DFT results

Task: estimate the r²SCAN on HSE06 geometries result for the complex formed by B at the Ga position and Mg at the Ga position in wurtzite gallium nitride (charge 0, spin 1/2, about C1 symmetry, nucleus: N with 3 Ga at 1.93 to 1.94 Å, with the most spin).
Answer: quadrupole coupling eQVzz/h of ¹⁴N 4.13 MHz and net spin on the atom (in its Voronoi cell) 0.786 electrons

Q: What does r²SCAN on HSE06 geometries give for the complex formed by Ca at the Al position and Zn at the Al position in 2H-aluminum nitride (charge 0, spin 1, about C1 symmetry, nucleus: N with 2 Al at 1.86 Å, 1 Zn at 2.04 Å and 1 Ca at 2.20 Å, 3.8 Å from the atom with the most spin)?
A: The quadrupole coupling eQVzz/h of ¹⁴N is 4.84 MHz and the net spin on the atom (in its Voronoi cell) is 0.659 electrons.

Task: estimate the PBEsol on HSE06 geometries result for the complex formed by C at the N position and Mg at the B position in c-boron nitride (charge -1, spin 1/2, about C3v symmetry, nucleus: N with 4 B at 1.55 to 1.58 Å, 2.6 Å from the atom with the most spin, mean of 6 alike) (remark: the sign means little, as η is near 1).
Answer: quadrupole coupling eQVzz/h of ¹⁴N 0.19 MHz